Simulation summary

crystal & case & theory & result \\
\hline
unpassivated clean InSb(110) surface & neutral Si atom on Sb's site, surface supercell of 1.80 nm² & r2SCAN+rVV10 & Bader charge of the Si atom (in the top atomic layer) -0.37 e; Bader charge of the Si atom (in the second atomic layer) -0.41 e; Bader charge of the Si atom (in the third atomic layer) -0.40 e; Bader charge of the Si atom (in the fourth atomic layer) -0.39 e; Bader charge of the Si atom (in the sixth atomic layer) -0.39 e \\
stibnite Sb2S3 & Si_S, substitutional on Wyckoff letter c (multiplicity 4), antimony coordination number 3, mean neighbour distance 2.75 Å & r2SCAN+rVV10 & Bader charge of the Si atom (defect charge +4) 2.04 e; Bader charge of the Si atom (defect charge 0) 0.43 e; Bader charge of the Si atom (defect charge -2) -0.23 e \\